| formula | symmetry | system | method | result |
|---|---|---|---|---|
| GaSi3Sn4Bi4 | Cm | - | DFT (LDA) | density of states within about 0.4 eV of the Fermi level 0.492 states/eV per atom |
| ScTe | P63/mmc, #194 | N_Te defect (site 2 of 2), on 1 of 16 sublattice sites | PET-OMAD-S (machine-learned potential) | substitution energy 0.82 eV |